Within SevenNet-l3i5 (machine-learned potential), Ge4Ni3 (R-3m) is found to have a frequency of the lowest Γ-point optical mode (negative values denote imaginary frequencies) of 84.30 1/cm. Cu2Mo5 (C2/m) was studied in PET-OMat-S (machine-learned potential), where its frequency of the lowest Γ-point optical mode (negative values denote imaginary frequencies) equals -94.66 1/cm. MnCo7 (P-6m2) was studied in PBEsol (remark: doubtful), where its frequency of the lowest Γ-point optical mode (negative values denote imaginary frequencies) equals 148.3 1/cm. Within PET-OMAD-S (machine-learned potential), Sb4Ta3 (I4/mmm) is found to have a frequency of the lowest Γ-point optical mode (negative values denote imaginary frequencies) of 52.81 1/cm. Within PET-OMat-S (machine-learned potential), Au4Li3Ni2 (C2/m) is found to have a frequency of the lowest Γ-point optical mode (negative values denote imaginary frequencies) of 69.96 1/cm. Au2Cr2O7 (C2/m) was studied in SevenNet-0 (machine-learned potential) (remark: doubtful: it relaxed to a cell whose proportions differ from the given one's by over 8%), where its frequency of the lowest Γ-point optical mode (negative values denote imaginary frequencies) equals -46.02 1/cm. Cd2HgMgS4 (P3m1) was studied in PET-OMat-S (machine-learned potential), where its frequency of the lowest Γ-point optical mode (negative values denote imaginary frequencies) equals 29.30 1/cm. Within SevenNet-0 (machine-learned potential), AlBi3Ni12 (P4/mmm) is found to have a frequency of the lowest Γ-point optical mode (negative values denote imaginary frequencies) of 43.84 1/cm.